| Compound | Symmetry | Case | experiment | Method | Remark | Result |
|---|---|---|---|---|---|---|
| Ta3Ni | Pm-3n, cubic | - | - | DFT (r2SCAN) | - | volume 16.3 Å³ per atom |
| KMg2F5 | Immm, orthorhombic | - | - | DFT-PBEsol | - | electron effective mass 0.51 electron masses |
| Au2HgSiS2Se2 | Fmm2, orthorhombic | - | - | DFT-PBEsol | without LO-TO splitting | highest zone-center phonon 453 cm⁻¹ |
| ZrNbSe4 | P2/m, monoclinic | - | - | GFN1-xTB (tight binding) | doubtful: it relaxed to a cell whose proportions differ from the given one's by over 8%; without LO-TO splitting | highest zone-center phonon 241 cm⁻¹ |
| Hg2CrAl3O8 | R-3m, rhombohedral | - | - | MS-B86bl | - | hole mass (harmonic mean over directions) 3.114 m_e; largest spin moment on one atom 2.910 μB |
| Mg2Zn2SeTe3 | P-4m2 | - | - | DFT-PBEsol | - | lowest optical phonon at the zone centre (negative if imaginary) 36.54 cm⁻¹; onset of strong absorption (10 per μm) 2.494 eV; reflectance at 589 nm 25.65 %; refractive index at 589 nm 3.039; extinction coefficient at 589 nm 0.190; refractive index at 193 nm 1.620 |
| BiSbSe3 | Cc, monoclinic | - | - | revTPSS | - | formation energy -0.29 eV per atom |
| BAl3P3As | P3m1 | - | - | PBEsol+D3(BJ) | - | volume 18.4 Å³ per atom |
| SnInO4 | I-4m2, tetragonal | -3.6% biaxial strain in the (110) plane | - | DFT-PBEsol | - | density of states within about 0.2 eV of the Fermi level 1.127 states/eV per atom; energy relative to the unstrained cell 10.44 meV/atom; mean in-plane stress, positive in tension -3.130 GPa |
| o-HfO2 | Pca2_1, orthorhombic | - | HfO2 (phase not stated): formation enthalpy -273.6 kcal/mol (298.15 K, combustion calorimetry) | DFT (LDA) | doubtful: it includes the strain energy of another functional's geometry | formation energy -3.96 eV per atom |
| pyrochlore Y2Mo2O7 | - | -0.8% uniaxial strain along [001] | - | hybrid DFT (HSE06) | - | magnetic moment 0.36 μB per atom |
| Hf2PdZn | Fm-3m, cubic | - | - | DFT-PBEsol | - | density 12.48 g/cm³; mean distance to the nearest neighbour 2.837 Å; lattice constant a 6.553 Å; mean distance from the Hf site to its 8 nearest neighbours 2.837 Å |